Q: What does r²SCAN+rVV10 give for In_Pb in alpha-lead(II) oxide [P4/nmm] (substituted fraction x = 1/16)?
A: The calculated largest Eg near the Fermi energy is 0.885 eV and the calculated ε(lowest unoccupied) − ε(highest occupied) is 0.885 eV.
When undoped PbO (tetragonal, P4/nmm) is measured, the band gap is 1.9 eV (indirect).

Task: estimate the LDA result for O_F in potassium trifluorostannate(II) [R-3] (doped with 16.7% oxygen).
Answer: calculated largest Eg near the Fermi energy 2.399 eV and calculated ε(lowest unoccupied) − ε(highest occupied) 0.229 eV

Task: estimate the HSE06 result for P_Se (site 2 of 3) in Ba6SSe5 [C2/m] (substituted fraction x = 1/15) (remark: doubtful).
Answer: calculated largest Eg near the Fermi energy 1.175 eV

Task: estimate the HSE06 result for the barium iridium platinum oxide BaIrPtO6 [P312].
Answer: calculated largest Eg near the Fermi energy 1.089 eV, calculated ε(lowest unoccupied) − ε(highest occupied) 1.089 eV and largest atomic spin magnetic moment 1.464 μ_B

Q: What does HSE06 give for neutral Ge_Ag in CaAg2GeF8 [Cmmm] (simulation box of 24 atoms) (remark: doubtful: a hybrid seldom loses a moment, so this one has probably kept a false state from its start)?
A: The calculated largest Eg near the Fermi energy is 2.460 eV, the calculated ε(lowest unoccupied) − ε(highest occupied) is 0.000 eV, the cell spin magnetic moment is 0.000 μ_B and the largest atomic spin magnetic moment is 0.000 μ_B.

Q: What does HSE06 give for Ga8P6AsSb [Amm2]?
A: The calculated largest Eg near the Fermi energy is 1.527 eV and the calculated ε(lowest unoccupied) − ε(highest occupied) is 1.527 eV.

Q: What does DD-RSH-CAM give for Al_B in K3YB2O6 [Pnnm] (doped with 25% aluminum)?
A: The calculated largest Eg near the Fermi energy is 6.751 eV and the calculated ε(lowest unoccupied) − ε(highest occupied) is 6.751 eV.

Task: estimate the DD-r²SCANH result for Hg2Zn6SeS7 [P1] (dopant pair: middle).
Answer: calculated largest Eg near the Fermi energy 2.297 eV and calculated ε(lowest unoccupied) − ε(highest occupied) 2.297 eV